## w-boron nitride (space group #186), uniaxial strain ε = -2.4% along [11-20]
r2SCAN results
E<sub>strain</sub>: 10.94 meV per atom
uniaxial stress (tension positive): -24.66 GPa

## CuGa3P2S2 (space group P-4m2)
r2SCAN results
E<sub>form</sub>: -0.61 eV per atom

## NiIr<sub>4</sub> (space group #166)
rev-vdW-DF2 results
theoretical electronic band gap: 0.00 eV

## Mg2Zn2STe3 (space group Pmm2)
PET-MAD-S 1.6 (machine-learned potential) results
E<sub>form</sub>: -0.92 eV per atom

## Al<sub>2</sub>Pt<sub>2</sub>LaSc (space group #164), under 4 GPa pressure
HISS results
atomic volume: 19.4 Å³ per atom

## Ga<sub>2</sub>Co<sub>2</sub>La (space group #139)
r2SCAN results
crystallographic density D<sub>x</sub>: 7.635 g/cm^3
average nearest-neighbor distance ⟨d<sub>NN</sub>⟩: 2.528 Å
length of lattice vector a: 4.150 Å
lattice parameter c: 10.01 Å
mean distance between the cobalt site and the 4 closest atoms: 2.347 Å

## Ta<sub>4</sub>Nb<sub>4</sub>SiGe<sub>3</sub> (space group #38)
HSE06 results
E<sub>form</sub>: -0.46 eV per atom

## ordered Sn<sub>0.5</sub>Si<sub>0.5</sub>Se<sub>2</sub> (space group #82)
TASK results
remark: doubtful
harmonic average of the effective mass of holes over crystal directions: 0.793 m_e